Simulation summary

According to DD-r²SCANH with spin-orbit coupling, In<sub>2</sub>O<sub>7</sub>Zn<sub>4</sub> (space group P6<sub>3</sub>/mmc, no. 194) has an excess of the least direct gap over the band gap by DD-r2SCANH of 0.00 eV.
According to r²SCAN+rVV10, the (2 1 1) facet of FeB-type LaSi has a work function of 2.93 eV.
According to r2SCAN, Gd<sub>5</sub>Rh<sub>11</sub> (space group P3m1, no. 156) has a shear modulus of 50 GPa and a Young's modulus of 136 GPa.
At the r²SCAN+D4 level, STa<sub>9</sub> (space group P4/nmm, no. 129) shows a volume of 17.8 Å³/atom.
At the a learned potential, on slabs that it relaxed and DFT didn't level, Ba<sub>11</sub>Ir<sub>4</sub>O<sub>24</sub> (space group I4<sub>1</sub>/a, no. 88) shows a mean surface energy of the equilibrium shape, from slabs that a learned potential relaxed and DFT didn't of 0.90 J/m², a share of the equilibrium shape on its main form of face, from slabs that a learned potential relaxed and DFT didn't of 61 %, a flatness of the equilibrium shape, from slabs that a learned potential relaxed and DFT didn't of 1, an elongation of the equilibrium shape, from slabs that a learned potential relaxed and DFT didn't of 1.01 and a sphericity of the equilibrium shape, from slabs that a learned potential relaxed and DFT didn't of 0.94.
According to r²SCAN+rVV10, Be<sub>4</sub>N<sub>2</sub>S (space group Fd-3m, no. 227) has a volume of 8.5 Å³/atom.
At the HSE06 level, MnTiO3 (space group R3c) shows a net moment of 0.00 μB/atom.
At the PBEsol level, VW3C4 (space group P63/mmc) shows a net moment of 0.00 μB/atom.
At the r²SCAN+rVV10 level, Na3GeTe3 (space group P21/c) shows a volume of 31.1 Å³/atom.
At the HSE06 level, B<sub>12</sub>CuLiSi<sub>2</sub> (space group C2/m, no. 12) shows a calculated least direct gap of 2.39 eV.
According to r²SCANh, Al<sub>8</sub>AuBi<sub>23</sub>O<sub>48</sub> (space group Pm, no. 6) has a net moment of 0.00 μB/atom.
According to HSE06+D3, Cd<sub>4</sub>SSe<sub>3</sub> (space group Pmn2<sub>1</sub>, no. 31) has a calculated band gap of 1.78 eV.